Computed values

According to r²SCAN molecular dynamics, the recoil ejection of Al from the surface of initially bare Al(110), then modified (added O: 6.7 per nm²) (kick along the outward normal to the Al atom, which has 7 Al-Al and 4 Al-O bonds to the surface and lies 1.75 Å below the highest atom, 0.90 nm² cell at 0 K, one trajectory after a recoil of 8.683 eV) has a kinetic energy of the Al along the normal (at 6.97 fs) of 7.70 eV, a kinetic energy of the Al along the normal (at 14.47 fs) of 6.63 eV, a kinetic energy of the Al along the normal (at 21.32 fs) of 5.08 eV, a kinetic energy of the Al along the normal (at 30.89 fs) of 3.75 eV, a kinetic energy of the Al along the normal (at 41.97 fs) of 2.80 eV and a kinetic energy of the Al along the normal (at 52.51 fs) of 2.19 eV. According to rev-vdW-DF2//r²SCAN+rVV10, the etch step (*O)Si(OH)3 + H2O(g) + H2O(g) → *OH + H2O(g) + Si(OH)4(g) (H2O breaking the last Si-O back bond, with a second H2O as the proton's relay; once the site has reacted with 2 H2O) on amorphous SiO<sub>2</sub> with a surface concentration of 1.4 free –OH sites/nm² (initial coordination shell of the reacting Si: 4 O at 1.62, 1.63, 1.63 and 1.64 Å, scissile bond 1.64 Å, supercell area 1.45 nm²) (remark: not checked against measurements; one patch of a glass that a learned potential made; one site of one small amorphous model; the surface is metastable, as it has a lower form) has a co-adsorption energy of both molecules before reaction (negative if bound) of -2.18 eV, a reaction energy (from the separated reactants to the separated products) of 0.85 eV, a reaction energy (from the separated reactants to the separated products, at the best site found) of 0.72 eV, a reaction energy (from the separated reactants to the adsorbed products, before desorption) of -0.78 eV and a desorption energy of both gaseous products of 1.62 eV. At the HSE06 level, a W atom occupying a Zn lattice site (W<sub>Zn</sub>) in MgZnO<sub>2</sub> (Pmc2<sub>1</sub>) (alloy with ordered site occupancies) (remark: spin-orbit coupling matters here, and is left out; less sure for a partly filled d or f shell; the host's gap may be too narrow) shows a transition level above valence band (+4/+3) of 1.10 eV, a transition level below conduction band (+4/+3) of 2.76 eV, a transition level above valence band (+3/+2) of 2.02 eV and a transition level below conduction band (+3/+2) of 1.85 eV. According to r²SCAN-D4//rev-vdW-DF2, the sublimation 1/2 Pt2(CO)2Cl4(s) → PtCCl2O(g) (molecular crystal, space group P42/m, 2 formula units per primitive cell) (remark: the same calculation in rev-vdW-DF2 missed its lab check on differences between like compounds) has a static sublimation energy (no vibrations) of 161.8 kJ/mol and a sublimation enthalpy at 298 K of 156.3 kJ/mol.